DFT results

an optimally tuned hybrid (PBE-based, with a spin-orbit correction) gives ZnC4O4N6H10Cl2 in P21/c a calculated band gap indirectness (E<sub>dir</sub> − E<sub>g</sub>) from the optimally tuned hybrid of 0.14 eV.

an optimally tuned hybrid (PBE-based) predicts that CaCrO4 in I41/amd has a calculated band gap indirectness (E<sub>dir</sub> − E<sub>g</sub>) from the optimally tuned hybrid of 0.00 eV, a tuned short-range exact-exchange admixture of 21.3 % and a spread of the Wannier function used for tuning of 1.06 Å².

an optimally tuned hybrid (PBE-based, with a spin-orbit correction) predicts that Al<sub>2</sub>ZnGeN<sub>4</sub> in Pmn2<sub>1</sub> has a calculated band gap indirectness (E<sub>dir</sub> − E<sub>g</sub>) from the optimally tuned hybrid of 0.00 eV.

an optimally tuned hybrid (PBE-based, with a spin-orbit correction) gives Ti<sub>2</sub>Ba<sub>3</sub>O<sub>7</sub> in Fmm2 a calculated band gap indirectness (E<sub>dir</sub> − E<sub>g</sub>) from the optimally tuned hybrid of 0.12 eV.

an optimally tuned hybrid (PBE-based, with a spin-orbit correction) gives Bi<sub>2</sub>Sr<sub>2</sub>O<sub>2</sub>Te<sub>3</sub> in C2/m a calculated band gap indirectness (E<sub>dir</sub> − E<sub>g</sub>) from the optimally tuned hybrid of 0.00 eV.

an optimally tuned hybrid (PBE-based, with a spin-orbit correction) gives caesium hexafluoroantimonate (CsSbF<sub>6</sub>) in R-3 a calculated band gap indirectness (E<sub>dir</sub> − E<sub>g</sub>) from the optimally tuned hybrid of 0.16 eV.

an optimally tuned hybrid (PBE-based, with a spin-orbit correction) gives K2In2Te3 in C2/m a calculated band gap indirectness (E<sub>dir</sub> − E<sub>g</sub>) from the optimally tuned hybrid of 0.00 eV.

an optimally tuned hybrid (PBE-based) predicts that TiTm<sub>2</sub>O<sub>5</sub> in Pnma (remark: 4f levels left out) has a calculated band gap indirectness (E<sub>dir</sub> − E<sub>g</sub>) from the optimally tuned hybrid of 0.09 eV, a tuned short-range exact-exchange admixture of 28.0 % and a spread of the Wannier function used for tuning of 1.19 Å².

an optimally tuned hybrid (PBE-based, with a spin-orbit correction) predicts that ilmenite-type zinc metagermanate in R-3 has a calculated band gap indirectness (E<sub>dir</sub> − E<sub>g</sub>) from the optimally tuned hybrid of 0.18 eV.

an optimally tuned hybrid (PBE-based, with a spin-orbit correction) gives Ga<sub>2</sub>SeS<sub>2</sub> in I4<sub>1</sub>md a calculated band gap indirectness (E<sub>dir</sub> − E<sub>g</sub>) from the optimally tuned hybrid of 0.00 eV.

an optimally tuned hybrid (PBE-based, with a spin-orbit correction) predicts that SrY2O4 in Pnma has a calculated band gap indirectness (E<sub>dir</sub> − E<sub>g</sub>) from the optimally tuned hybrid of 0.00 eV.

an optimally tuned hybrid (PBE-based, with a spin-orbit correction) predicts that HfAg<sub>2</sub>Ba<sub>2</sub>Se<sub>5</sub> in C2/m has a calculated band gap indirectness (E<sub>dir</sub> − E<sub>g</sub>) from the optimally tuned hybrid of 0.39 eV.